Simulation summary

Task: estimate the PET-OMat-S (machine-learned potential) result for CoPdSi2 (space group P4mm) (remark: without LO-TO splitting).
Answer: highest-frequency Γ mode without LO–TO splitting 372 cm^-1